{"compound": "monoclinic EuI2", "method": "PBE", "largest atomic magnetic moment [μB]": 6.92, "magnetization [T]": 0.63, "energy advantage of parallel spin alignment over the best alternative arrangement [meV per magnetic atom]": 1}
{"compound": "LiAlV4O6", "space_group": "#10", "method": "r2SCAN+U", "largest atomic magnetic moment [μB]": 2.16, "magnetization [T]": 0.00, "energy advantage of parallel spin alignment over the best alternative arrangement [meV per magnetic atom]": -342.2}